Computed values

crystal; symmetry; theory; remark; theoretical in-gap extent of unoccupied surface states below the bulk CBM [eV]; theoretical extent of occupied surface states into the band gap [eV]; theoretical portion of the bandgap spanned by surface states [eV]
HgGeN2; Pna21; a search for surface states (r2SCAN); "may differ on a face or cut of like energy; a narrow gap among heavy atoms, without spin-orbit coupling"; 0.00; 0.06; 0.06
Cd2HgSe2Te; Cmc21; a search for surface states (r2SCAN+rVV10); "may differ on a face or cut of like energy; a narrow gap among heavy atoms, without spin-orbit coupling"; 0.00; 0.00; 0.00
Ag2In2STe3; C2; a search for surface states (r2SCAN+rVV10); may differ on a face or cut of like energy; 0.00; 0.00; 0.00
M'-holmium tantalate; -; a search for surface states (r2SCAN); 4f levels left out; 0.00; 0.02; 0.02
As4Cd2GeSi; I-4; a search for surface states (r2SCAN); may differ on a face or cut of like energy; 0.00; 0.00; 0.00
BaNb2O6 (barium metaniobate); Pmma; a search for surface states (r2SCAN); "may differ on a face or cut of like energy; the crystal distorts in a learned potential"; 0.00; 0.00; 0.00
chalcopyrite cadmium tin phosphide; -; a search for surface states (r2SCAN); may differ on a face or cut of like energy; 0.00; 0.00; 0.00
MgN2Zr; I41/amd; a search for surface states (r2SCAN); may differ on a face or cut of like energy; 0.00; 0.33; 0.33
AlN2Sc; Pna21; a search for surface states (r2SCAN); may differ on a face or cut of like energy; 0.57; 0.25; 0.81
B1 indium nitride; -; a search for surface states (r2SCAN); -; 0.32; 0.07; 0.39
sulvanite Cu3NbTe4; -; a search for surface states (r2SCAN+rVV10); -; 0.05; 0.00; 0.05
normal spinel Mg2SnO4; Fd-3m; a search for surface states (r2SCAN); "may differ on a face or cut of like energy; a learned potential puts a cut that couldn't be used 0.15 J/m² lower"; 0.00; 1.40; 1.40
Ba8Nb4O24Ti3; P3m1; a search for surface states (r2SCAN); a learned potential puts a cut that couldn't be used 0.31 J/m² lower; 0.00; 0.19; 0.19
BaLaCuTe3; Pnma; a search for surface states (r2SCAN+rVV10); may differ on a face or cut of like energy; 0.00; 0.37; 0.37
InGa3N4; Cm; a search for surface states (r2SCAN+rVV10); may differ on a face or cut of like energy; 0.21; 0.50; 0.71
CdO5Ti2; Cmcm; a search for surface states (r2SCAN); may differ on a face or cut of like energy; 0.32; 0.00; 0.32
wurtzite indium phosphide; -; a search for surface states (r2SCAN); may differ on a face or cut of like energy; 0.00; 0.00; 0.00
CuGa3As2Te2; P-4m2; a search for surface states (r2SCAN); a narrow gap among heavy atoms, without spin-orbit coupling; 0.00; 0.00; 0.00
Cu2In2SeS3; C2; a search for surface states (r2SCAN); may differ on a face or cut of like energy; 0.00; 0.00; 0.00